Calculated properties

1. ZrAl in Cmcm, orthorhombic, V_Al defect: RPBE (remark: the same calculation in r2SCAN missed its lab check on diffusion in compounds) E_m (∥ a) 1.92 eV, diffusion activation energy Q along the a axis, defect formation plus migration, stoichiometric composition at 300 °C 3.92 eV, migration energy E_m (∥ c) 0.95 eV, c-axis diffusion activation energy Q, E_f + E_m, stoichiometric composition at 300 °C 2.94 eV